1. chalcopyrite ZnSnN2 (space group I-42d), temperature: 300: Boltzmann equation in the hybrid HSE06 directionally averaged HSE06 κL at room temperature 47.2 W/(m K), HSE06-BTE phonon thermal conductivity at room temperature, minimised over all directions 44.57 W/(m K), HSE06 Boltzmann-transport lattice thermal conductivity anisotropy (highest/lowest direction) at room temperature 1.18, mode-averaged relative phonon linewidth ⟨Γ/ω⟩ (HSE06 + BTE, 300 K) 0.42 %, coherence (tunnelling) conductivity normalised to total κL at room temperature (HSE06 + BTE) 0.71 %